Simulation summary

HSE06 on r2SCAN geometries predicts that a Zn atom (bonded to 4 O; 3.31 Å from the defect) at an O vacancy (charge +2; the missing O was bonded to 2 In and 2 Ga; nearest metals Ga at 2.2 Å, In at 2.3 Å, Ga at 2.3 Å, In at 2.7 Å and Zn at 3.0 Å) in amorphous InGaZnO4 (a-InGaZnO4) (remark: such values missed their lab check; a learned potential made the glass; includes a lasting rearrangement of the glass) has a quadrupole coupling C_Q of ⁶⁷Zn of -15.4 MHz.